[PBEsol on HSE06 geometries] SiO2 on Si(001) (model 2), interstitial H (charge -1; 3.1 Å into the Si from the interface; nearest its centre are H at 0.0 Å, Si at 1.6 Å and Si at 2.2 Å) in a stack (remark: atoms' shifts narrowly missed their lab check; one small model of the interface): initial-state shift in the 2p binding energy of one silicon atom caused by the defect centered 1.6 Å away = -0.84 eV, initial-state shift in the 2p binding energy of one silicon atom caused by the defect centered 2.2 Å away = -0.36 eV, defect-induced Si 2p core-level binding energy shift (initial-state approximation, single atom at 2.6 Å from the defect centre, lower-valued of 2 groups there) = -0.55 eV, defect-induced ΔEB(Si 2p) (initial state, one atom 2.6 Å from the defect center, higher of 2 distinct values there) = -0.49 eV, defect-induced Si 2p core-level binding energy shift (initial-state approximation, single atom at 2.7 Å from the defect centre, lower-valued of 2 groups there) = -0.73 eV, defect-induced ΔEB(Si 2p) (initial state, one atom 2.7 Å from the defect center, higher of 2 distinct values there) = -0.40 eV